Simulation summary

Calculations on YNb2O6 [C2/m, monoclinic] with GGA-PBEsol yield a Debye temperature from elastic wave velocities of 439.4 K.
Calculations on Co7Cu3 [P3m1, trigonal] with EAM (force field) yield a Hill shear modulus of 61.97 GPa, a polycrystalline Young's modulus (Hill) of 164.5 GPa, a C11 of 245.6 GPa, a C12 of 135.6 GPa, a C13 of 91.83 GPa and a C33 of 299.4 GPa.
With r2SCAN+SOC, we obtain for a (11-20)-oriented PtAg3 surface [R-3m, rhombohedral] (5.6 Å slab) (remark: doubtful: it includes the strain energy of another functional's geometry) a γ_surf of 1.37 J/m².
Calculations on a (11-20) surface slab of RhCo3Pt (approx. thickness 8 Å, Ni instead of the outermost Rh) with r²SCAN yield a density of states within about 0.2 eV of the Fermi energy of 0.855 states/eV per atom, an electron spin polarization in an energy window around E_F of -63.52 % and a maximum local spin moment of 2.140 μB.
Calculations on a neutral vacancy on the As sublattice in Ti6AlAs2 [P31m, trigonal] (supercell of 27 atoms) with HISS yield a density of states within about 0.4 eV of the Fermi energy of 0.479 states/eV per atom.
With SevenNet-l3i5 (machine-learned potential), we obtain for Nb4Mo [I4/m, tetragonal] an E_form of -0.05 eV/atom.
Calculations on Sc-site Ti in Sc2AgZn [P4/mmm, tetragonal] (1/16 substitution) with r²SCAN yield a density of states within about 0.4 eV of the Fermi energy of 0.736 states/eV per atom, an electron spin polarization in an energy window around E_F of 3.61 %, a net spin magnetisation per cell of 2.097 μB and a maximum local spin moment of 1.405 μB.
With r²SCAN, we obtain for a (110)-oriented AgCu4Zn5 surface [P4/mmm, tetragonal] (8.1 Å slab) a theoretical electronic band gap of 0.00 eV.
Calculations on a (001)-oriented VSn surface [I4/mmm, tetragonal] (7.4 Å slab) with BLYP (remark: doubtful) yield a density of states within about 0.2 eV of the Fermi energy of 0.844 states/eV per atom.
With r²SCAN, we obtain for IrTe5 [C2/m, monoclinic] an E_form of -0.12 eV/atom.
Calculations on a (100)-oriented Ca2Ni2Ga3 surface [C2/m, monoclinic] (13.4 Å slab) with SevenNet-0 (machine-learned potential) yield a γ_surf of 0.71 J/m².
Calculations on a (11-20)-oriented Ru2CoNi2Al3 surface [R3m, rhombohedral] (8.2 Å slab) with r²SCAN yield a mean NN distance of 2.472 Å, a geometric slab thickness excluding atomic radii of 6.361 Å and a minimum distance between any two atoms of 2.421 Å.
With GGA-PBEsol, we obtain for a (0001)-oriented Mn2Ga2Si surface [P-3m1, trigonal] (10.0 Å slab) a density of states within about 0.2 eV of the Fermi energy of 0.567 states/eV per atom, an electron spin polarization in an energy window around E_F of 7.39 % and a maximum local spin moment of 2.789 μB.
Calculations on a neutral V-on-Ge antisite (next to 5 Ge, 3 Mo and 2 V) in V2MoGe6 [C222] (36-atom cell) with HSE yield a density of states within about 0.4 eV of the Fermi energy of 0.354 states/eV per atom.
Calculations on Ta-site Hf (site 2 of 2) in Ta4TiC5 [R-3m, rhombohedral] (1/16 substitution) with HSE03 yield a density of states within about 0.4 eV of the Fermi energy of 0.263 states/eV per atom.
With DFT-LDA, we obtain for Y2AgSe [Cmcm, orthorhombic] (remark: doubtful: it includes the strain energy of another functional's geometry) an E_form of -1.13 eV/atom.
Calculations on an isolated sheet of V2MoS6 [C2/m, monoclinic] (2L) with HSE06+D3(BJ) yield a theoretical electronic band gap of 0.00 eV.
With WC, we obtain for ZrIn2Al [I4/mmm, tetragonal] a density of states within about 0.2 eV of the Fermi energy of 0.348 states/eV per atom and a mean Fermi velocity ⟨v_F⟩ of 6.267 10⁵ m/s.
Calculations on a (001)-oriented Co4Ni5 surface [I4/mmm, tetragonal] (3.5 Å slab) with PBEsol+DMFT yield a largest long-lived d-shell local moment in the paramagnetic state of 1.579 μB, an instantaneous d-shell moment (maximum over sites) of 1.851 μB and a quasiparticle mass enhancement of 5.106.
With GGA-PBEsol, we obtain for a neutral vacancy on the C sublattice (site 1 of 6) in ordered Ta1.5Nb0.5VC3 [P3m1, trigonal] (supercell of 48 atoms) a density of states within about 0.4 eV of the Fermi energy of 0.413 states/eV per atom.
Calculations on Ra2AsI [R-3m, rhombohedral] with DFT-LDA yield a CBM effective mass of 0.16 mₑ.
With r²SCAN, we obtain for a (100)-oriented W2CoPt surface [I4/mmm, tetragonal] (3.8 Å slab) a density of states within about 0.2 eV of the Fermi energy of 0.980 states/eV per atom.
With HSE, we obtain for a (110)-oriented Zr4CN3 surface [P4/mmm, tetragonal] (9.2 Å slab) a WF of 2.21 eV.
Calculations on a neutral W-on-Mo antisite (next to 1 Ge and 9 Si) in ordered W0.5Mo0.5Ge0.25Si1.75 [P4mm, tetragonal] (supercell of 48 atoms) with GGA-PBEsol yield a density of states within about 0.4 eV of the Fermi energy of 0.146 states/eV per atom.